Computed values

When Co2VSn (Fm-3m) is calculated with r2SCAN, the formation energy is -0.1 eV/atom. As measured, PbCl2 (orthorhombic, Pnma) has a band gap of 4.88 eV (298 K). When cubic PbCl2 (Fm-3m, cubic) is calculated with r2SCAN+rVV10, the calculated band gap is 3.8 eV.